Simulation summary

We ran rMS-RPBEl on Au2PdIn in I4/mmm and found that its calculated band gap E<sub>g</sub> is 0.00 eV.
When ScRhPt2 in P4/mmm (+2% uniaxial strain along [100], other dimensions held) is calculated with HSE, the calculated band gap E<sub>g</sub> is 0.00 eV.